sodium niobium oxide (NaNbO3) (space group R3c), element: Li by DFT (r2SCAN) => mean binding energy of Li in the voids 0.27 eV, mean voltage on filling with Li 0.27 V, swelling on filling with Li 80.2 %, Li atoms taken up per formula unit 3, energy above rivals once filled with Li 233 meV per atom
vanadium(V) oxide (V2O5) (space group Pnma), element: Li by DFT (r2SCAN) => mean binding energy of Li in the voids 3.50 eV, mean voltage on filling with Li 3.50 V, swelling on filling with Li 2.5 %, Li atoms taken up per formula unit 1, energy above rivals once filled with Li 12 meV per atom